First-principles data

C3 Hf2 N3 Ti4 (space group No. 1), P incorporated on the C sublattice (site 3 of 3), sublattice concentration 1/6 by r2SCAN → density of states within about 0.4 eV of the Fermi level 0.326 states/eV per atom
Nb1 S2 Se2 W1 (space group No. 187) by SCAN (remark: doubtful) → density of states within about 0.4 eV of the Fermi level 0.371 states/eV per atom
Ni3In intermetallic (space group No. 221), neutral missing Ni atom, 32-atom supercell by PBE → density of states within about 0.4 eV of the Fermi level 1.022 states/eV per atom, spin polarisation near the Fermi level -31.21 %, net spin moment of the cell 5.157 μB, largest spin moment on one atom 0.329 μB
hafnium molybdenum nitride (HfMoN2) (space group No. 187) by PBE → density of states within about 0.4 eV of the Fermi level 0.529 states/eV per atom
HfPtSe3Te, P substituting for Te (next to 1 Hf and 2 Pt) in a sheet, 25% P by PW91 → density of states within about 0.4 eV of the Fermi level 0.176 states/eV per atom
Zr3NbMoWN6 (space group Cm) by r2SCAN → density of states within about 0.4 eV of the Fermi level 0.275 states/eV per atom, energy of mixing from Zr3NbMo2N6 and Zr3NbW2N6 in the Cm structure 9.809 meV/atom
Ti3Mo3Ga4 (space group Amm2), Si substituting for Ga (site 3 of 3), 25% Si by LAK → density of states within about 0.4 eV of the Fermi level 0.370 states/eV per atom
As1 In3 N1 Sb1 (space group No. 156), neutral N interstitial, 24-atom supercell by PBE+D3 → density of states within about 0.4 eV of the Fermi level 0.255 states/eV per atom